Computed values

amorphous Si<sub>40</sub>O<sub>40</sub>N<sub>18</sub>C<sub>10</sub>H<sub>14</sub> cell representing SiOCN with 11 at.% H, reaction Si-C + HBr → Si-Br + H-C of one molecule with one Si-C bond, at one 1.88 Å bond picked as typical, with the attacked Si bonded to 2 O, 1 N and 1 C, and the leaving C to 2 H and 2 Si at angles of 106°, 106° and 129° to the bond, in the product; r2SCAN+rVV10 (remark: the glass is a bond-switching model); interatomic distance from the attacked Si center to the leaving-group C: 2.79 Å; Si–Br_mol distance at the attacked Si: 2.33 Å; Br–H distance (Br from the molecule, H the transferred atom): 2.68 Å; d(C_leaving–H_transferred): 1.09 Å
hydrogenated amorphous silicon carbide (a-SiC:H, 42 at.% H, Si<sub>40</sub>C<sub>44</sub>H<sub>60</sub> cell), reaction Si-C + HBr → Si-Br + H-C of one molecule with one Si-C bond, at one 1.9 Å bond picked for a low transition state, with the attacked Si bonded to 4 C, and the leaving C to 4 Si at angles of 84°, 104° and 136° to the bond, in the product; r2SCAN+rVV10 (remark: the glass is a bond-switching model); interatomic distance from the attacked Si center to the leaving-group C: 3.06 Å; Si–Br_mol distance at the attacked Si: 2.39 Å; Br–H distance (Br from the molecule, H the transferred atom): 2.32 Å; d(C_leaving–H_transferred): 1.09 Å
organosilicate glass (SiCOH) with CH3/Si = 1/3 (Si<sub>30</sub>C<sub>10</sub>O<sub>55</sub>H<sub>30</sub> model), reaction Si-CH3 + CH3OH → Si-OCH3 + CH4 of one molecule with one Si-CH3 bond, at one 1.83 Å bond picked for a low product, with the attacked Si bonded to 3 O and 1 C, and the leaving C to 3 H and 1 Si at angles of 110°, 111° and 112° to the bond, with the molecule beside it, before it reacts; r2SCAN+rVV10 (remark: the glass is a bond-switching model); interatomic distance from the attacked Si center to the leaving-group C: 1.83 Å; Si–O_mol distance at the attacked Si: 4.85 Å; O–H distance (O from the molecule, H the transferred atom): 0.97 Å; d(C_leaving–H_transferred): 3.48 Å